Simulation summary

PBE+D3(BJ) predicts that ZrPtS2Se2 [C2/m] (-0.5% biaxial strain in the (100) plane) has an a-axis length of 12.30 angstrom, a lattice parameter b of 3.663 angstrom, a cell parameter along the c axis of 5.915 angstrom, a calculated density of 6.759 g/cm^3, a mean nearest-neighbour distance of 2.492 angstrom and a shortest Se–X distance (X in the first shell) of 2.555 angstrom.

PBE+D3(BJ) predicts that GePN3 [Amm2] (remark: without LO-TO splitting) has a highest phonon wavenumber at q = 0 (without LO–TO splitting) of 1088 cm⁻¹.

SevenNet-l3i5 (machine-learned potential) gives BaAl2TiO6 [I-42m] a lowest zone-center optical phonon frequency (negative if imaginary) of -238.2 cm⁻¹.

SevenNet-l3i5 (machine-learned potential) predicts that La3AlO6 [R32] has a single-crystal elastic constant C44 of 43.15 GPa, a Hill-averaged Poisson ratio of 0.332, a polycrystalline longitudinal elastic wave velocity vl of 5.429 km s⁻¹, a transverse elastic wave velocity in the polycrystal of 2.724 km s⁻¹ and a Debye characteristic temperature from elastic data of 363.7 K.

DFT-PBE predicts that PbFe2ZrO6 [R3] (uniaxial strain ∥ [0001]: +1%) has a cell volume per atom of 12 Å^3/atom.

PET-OMat-S (machine-learned potential) gives MnFeNi2 [Pmmm] a cell volume per atom of 12 Å^3/atom.

AM05 gives MgPbHfTiO6 [F-43m] (remark: doubtful) a directionally averaged hole effective mass (harmonic mean) of 1.636 m_0.

DFT-PBEsol predicts that ordered K0.5Li0.5O4I [R-3m] (remark: doubtful) has a directionally averaged hole effective mass (harmonic mean) of 3.314 m_0.